r2SCAN+rVV10 run on CuKS3Y [P2_1/m, monoclinic] finished: per-atom electron population of the occupied K(3p) states = 6.0, mean energy of the filled potassium 3p states measured from the Fermi level = -12.94 eV, per-atom electron population of the occupied Y(4d) states = 1.8, per-atom electron population of the occupied Cu(3d) states = 9.5, mean energy of the filled copper 3d states measured from the Fermi level = -2.62 eV, per-atom electron population of the occupied S(3p) states = 4.9
r2SCAN meta-GGA run on BiPd6Sc [P4/mmm, tetragonal] finished: heat of formation = -0.56 eV per atom